* C8H18N2Te4 [C2/m, monoclinic], at 0.5 GPa: r²SCAN+D3(BJ) calculated density 2.745 g/cc, average nearest-neighbour interatomic distance 1.228 angstrom, shortest C nearest-neighbour distance 1.088 angstrom, longest C bond length in the first coordination shell 1.494 angstrom, volume change -10.70 %
* Sn3In3Ni4Sb2 [R3m, rhombohedral]: MACE-MPA-0 (machine-learned potential) c44 36.03 GPa, VRH Poisson's ratio 0.325, speed of sound (longitudinal, polycrystalline) 3.772 km/s, transverse acoustic velocity vT in polycrystalline form 1.920 km/s, θD from elastic constants 233.3 K
* TaAs [Cmcm]: SevenNet-0 (machine-learned potential) Voigt–Reuss–Hill shear modulus 52.72 GPa, VRH-averaged elastic modulus E 144.3 GPa, VRH Poisson's ratio 0.369, speed of sound (longitudinal, polycrystalline) 4.545 km/s, transverse acoustic velocity vT in polycrystalline form 2.072 km/s, θD from elastic constants 268.9 K
* ReLi2Br6 [P-31m, trigonal]: rVV10 (remark: not the ground state) ΔHf -1.13 eV per atom
* C12H12N2Se2 [P-1, triclinic]: HSE06+BSE Eb (lowest direct exciton) 1.690 eV
* WVSi2C4 [P3m1, trigonal]: hybrid DFT (HSE06) D(E) averaged from about 0.2 eV below to about 0.2 eV above EF 0.225 states/eV per atom
* PtVS2Se2 [Pm, monoclinic]: HSE06+D3(BJ) (remark: doubtful) calculated energy band gap 0.50 eV
* PdHfSb [P-62m, hexagonal]: DFT (LDA) D(E) averaged from about 0.2 eV below to about 0.2 eV above EF 0.739 states/eV per atom
* UCs2O4 [I4/mmm, tetragonal]: PBEsol+U calculated min. direct gap 3.080 eV
* WSn4S8Se2 [P3m1]: r²SCAN+rVV10 volume per atom 22.6 Å^3/atom
* Cu3CoTi4 [I4mm, tetragonal], ε_biax = -1.6% in the (001) plane: SevenNet-l3i5 (machine-learned potential) strain-induced change in total energy 3.293 meV atom⁻¹, mean in-plane stress (negative in compression) -2.264 GPa
* ZnAu6Sc [Cm, monoclinic]: DFT (r2SCAN) D(E) averaged from about 0.4 eV below to about 0.4 eV above EF 0.444 states/eV per atom